| Compound | Case | Method | Remark | Result |
|---|---|---|---|---|
| reaction Mo(PhEt)* → Mo(cyclo[C(CHCH3)CHCHCHCHCH])* + H* on Mo(110) | PhEt: ethylbenzene | harmonic transition-state theory on rev-vdW-DF2 | this method missed its lab check on barriers | base-10 logarithm of the forward reaction rate constant in s⁻¹ at 200 °C 9.0; base-10 logarithm of the forward reaction rate constant in s⁻¹ at 300 °C 9.6; base-10 logarithm of the forward reaction rate constant in s⁻¹ at 400 °C 10.1; log10 of the reverse rate constant in s⁻¹ at 300 °C, per site at unit coverages 4.4 |
| Mo(NH₂)I₃* → Mo(NH₂)I₂* + I* on the Mo/N-terminated β-Mo₂N(001) surface | - | harmonic transition-state theory on rev-vdW-DF2 | this method missed its lab check on barriers; the program warned about an electronic state; close to its periodic image, so may depend on the cell's size; further bonds break past the saddle | base-10 logarithm of the forward reaction rate constant in s⁻¹ at 200 °C 10.3; base-10 logarithm of the forward reaction rate constant in s⁻¹ at 300 °C 10.8; base-10 logarithm of the forward reaction rate constant in s⁻¹ at 400 °C 11.1 |
| scission of a ring bond in cyclo[CCCH(O)CHCHCH]*, yielding CCHCHCHCH(C)O*, on Ru(101̄1) | - | harmonic transition-state theory on rev-vdW-DF2 | this method missed its lab check on barriers | base-10 logarithm of the forward reaction rate constant in s⁻¹ at 200 °C 3.0; base-10 logarithm of the forward reaction rate constant in s⁻¹ at 300 °C 4.8; base-10 logarithm of the forward reaction rate constant in s⁻¹ at 400 °C 6.1; log₁₀ of the backward rate constant k_b (s⁻¹) at 300 °C 1.6 |
| reaction Al(CH₃)₃Br* + TiBr₃* → Al(CH₃)₂Br* + Ti(CH₃)Br₃* on the Al-terminated Al₃Ti(110) surface | - | harmonic transition-state theory on rev-vdW-DF2 | this method missed its lab check on barriers; the program warned about an electronic state; close to its periodic image, so may depend on the cell's size; the saddle is only one stage's, and another may be higher; DFT didn't follow the whole path | log10(k_f/s⁻¹) at 200 °C, per site at unit coverages 9.6; log10(k_f/s⁻¹) at 300 °C, per site at unit coverages 10.0; log10(k_f/s⁻¹) at 400 °C, per site at unit coverages 10.2 |
| dissociation of adsorbed CHNH₂ into CHNH* and H* on Si-terminated t-MoSi₂(112) (tetragonal) | - | harmonic transition-state theory on rev-vdW-DF2 | this method missed its lab check on barriers; the surface itself rearranges | base-10 logarithm of the forward reaction rate constant in s⁻¹ at 200 °C 3.6; base-10 logarithm of the forward reaction rate constant in s⁻¹ at 300 °C 5.1; base-10 logarithm of the forward reaction rate constant in s⁻¹ at 400 °C 6.2 |
| the reaction Ta(NH)Cl3* → TaNCl3* + H* on N-terminated ε-TaN(10-11) | - | harmonic transition-state theory on RPBE//rev-vdW-DF2 | - | base-10 logarithm of the forward reaction rate constant in s⁻¹ at 200 °C 3.3; base-10 logarithm of the forward reaction rate constant in s⁻¹ at 300 °C 5.1; base-10 logarithm of the forward reaction rate constant in s⁻¹ at 400 °C 6.3; log10 of the reverse rate constant in s⁻¹ at 300 °C, per site at unit coverages -3.2 |
| Ni(111)-mediated cleavage of adsorbed cyclo[CH(O)CHCHCHCH] into surface-bound C5H5 and O fragments | - | harmonic transition-state theory on optB88-vdW//rev-vdW-DF2 | the same calculation in rev-vdW-DF2 missed its lab check on barriers | base-10 logarithm of the forward reaction rate constant in s⁻¹ at 200 °C 9.2; base-10 logarithm of the forward reaction rate constant in s⁻¹ at 300 °C 10.0; base-10 logarithm of the forward reaction rate constant in s⁻¹ at 400 °C 10.5; log10 of the reverse rate constant in s⁻¹ at 300 °C, per site at unit coverages -0.2 |
| the reaction CH2C(O)CHC(C)O* → CHC(O)CHC(C)O* + H* on Rh(211) | - | harmonic transition-state theory on optB88-vdW//rev-vdW-DF2 | the same calculation in rev-vdW-DF2 missed its lab check on barriers | base-10 logarithm of the forward reaction rate constant in s⁻¹ at 200 °C 4.0; base-10 logarithm of the forward reaction rate constant in s⁻¹ at 300 °C 5.6; base-10 logarithm of the forward reaction rate constant in s⁻¹ at 400 °C 6.7; log10 of the reverse rate constant in s⁻¹ at 300 °C, per site at unit coverages 6.9 |
| surface reaction Al(iPr-amd)(C₂H₅)(ads) → Al(C₂H₅)(ads) + iPr-amd(ads) on NiAl(110) (Al/Ni termination) | iPr-amd: N,N'-diisopropylacetamidinate | harmonic transition-state theory on RPBE//rev-vdW-DF2 | - | base-10 logarithm of the forward reaction rate constant in s⁻¹ at 200 °C -0.9; base-10 logarithm of the forward reaction rate constant in s⁻¹ at 300 °C 1.5; base-10 logarithm of the forward reaction rate constant in s⁻¹ at 400 °C 3.1; log10 of the reverse rate constant in s⁻¹ at 300 °C, per site at unit coverages 3.8 |
| HCOOH(a) → CHOH(a) + O(a) on the Ir(111) facet | - | harmonic transition-state theory on r²SCAN+rVV10//rev-vdW-DF2 | the same calculation in rev-vdW-DF2 missed its lab check on barriers | base-10 logarithm of the forward reaction rate constant in s⁻¹ at 200 °C 2.2; base-10 logarithm of the forward reaction rate constant in s⁻¹ at 300 °C 3.9; base-10 logarithm of the forward reaction rate constant in s⁻¹ at 400 °C 5.1; log10 of the reverse rate constant in s⁻¹ at 300 °C, per site at unit coverages 4.9; log10 of the reaction probability per incident gas molecule at 300 °C -4.6 |
| dissociation of adsorbed Al(C₂H₅)Cl₂ into adsorbed AlCl₂ and C₂H₅ on the Al-terminated Al₃Ta(110) surface | - | harmonic transition-state theory on r²SCAN+rVV10//rev-vdW-DF2 | the same calculation in rev-vdW-DF2 missed its lab check on barriers; the saddle is mainly another motion than the bond's breaking | base-10 logarithm of the forward reaction rate constant in s⁻¹ at 200 °C 4.7; base-10 logarithm of the forward reaction rate constant in s⁻¹ at 300 °C 6.1; base-10 logarithm of the forward reaction rate constant in s⁻¹ at 400 °C 7.0; log10 of the reverse rate constant in s⁻¹ at 300 °C, per site at unit coverages 11.2; log10 of the reaction probability per incident gas molecule at 300 °C 0.0 |
| reaction Ru(CH3C(O)CC(CH3)O)* → Ru* + CH3C(O)CC(CH3)O* on Ru/Si-terminated CsCl-type RuSi(110) | - | harmonic transition-state theory on RPBE//rev-vdW-DF2 | the saddle has no imaginary mode on a rigid slab | base-10 logarithm of the forward reaction rate constant in s⁻¹ at 200 °C 5.6; base-10 logarithm of the forward reaction rate constant in s⁻¹ at 300 °C 6.8; base-10 logarithm of the forward reaction rate constant in s⁻¹ at 400 °C 7.6; log10 of the reverse rate constant in s⁻¹ at 300 °C, per site at unit coverages 9.6 |